Simulation summary

IrSF (space group P3m1)
functional: HSE
calculated smallest valence-to-conduction band gap at the same k-point: 3.155 eV

ordered Cd0.8Zn0.2S0.8Se0.2 (space group R3m)
functional: HISS+SOC
calculated smallest valence-to-conduction band gap at the same k-point: 2.448 eV

La4Ba2SO7 (space group R3m)
functional: HSE
calculated smallest valence-to-conduction band gap at the same k-point: 4.659 eV

ordered In0.75Al0.25P0.5Sb0.5 (space group Pmm2), in the unit cell of In3AlAs2Sb2
functional: SCAN0
calculated smallest valence-to-conduction band gap at the same k-point: 1.286 eV

ordered Ga0.625Al0.375Sb (space group R3m)
functional: vdW-DF
calculated smallest valence-to-conduction band gap at the same k-point: 0.364 eV

MgHgZn2S4 (space group P3m1)
functional: HSE03
calculated smallest valence-to-conduction band gap at the same k-point: 1.811 eV
mh* (harmonic average over directions): 0.519 m_0

ordered In0.5Al0.5N (space group R-3m), at 2.5 gigapascals
functional: GGA-PBEsol
calculated smallest valence-to-conduction band gap at the same k-point: 2.337 eV
experiment: In0.5Al0.5N (alloy, wurtzite, P63mc): optical gap = 2.56 eV (film, sputtered on sapphire, degenerate n-type 10^20-10^21 cm-3, Burstein-Moss shifted)

SnGe2S6 (space group C2/c), in the unit cell of SnGe2Se6
functional: GGA-PBEsol
calculated smallest valence-to-conduction band gap at the same k-point: 1.584 eV

ScAlWO6 (space group P-31c)
functional: r2SCAN+D3(BJ)-ATM
calculated smallest valence-to-conduction band gap at the same k-point: 3.237 eV

CO2 (space group R-3c), at 3 gigapascals
functional: DFT-LDA
remark: doubtful: the pseudopotential, basis or grid may have caused an error
calculated smallest valence-to-conduction band gap at the same k-point: 6.944 eV

AlB2N3 (space group P3m1)
functional: r2SCAN0
calculated smallest valence-to-conduction band gap at the same k-point: 6.901 eV

MgCN2 (space group P63/mmc)
functional: revM06
calculated smallest valence-to-conduction band gap at the same k-point: 7.198 eV